According to hybrid DFT (HSE06), an O vacancy with added H near the interface of Al2SiO5 on GaN(0001) (1.1 Å into the amorphous Al2SiO5 from interface 2, the N face, (000-1), of GaN against Al2SiO5) (remark: one site in one model; a lower structure may be missing; the passivant doesn't stay bonded at the defect; includes a wider rearrangement of the stack; its depth differs with its charge; not checked against measurements) has a passivation energy referenced to molecular H2 (negative = exothermic, EF at mid-gap of GaN) of -1.52 eV.
According to HSE06 ΔSCF on r²SCAN geometries, bismuth on the boron site (Bi_B) in cubic boron arsenide (F-43m) (charge +2, atom: As with 3 B at 2.05 Å and 1 Bi at 2.51 Å, 2.5 Å from the defect) (remark: such values missed their lab check; one k-point can split like atoms by about 0.3 eV) has an As 3d binding energy shift with respect to the pristine bulk of 1.22 eV.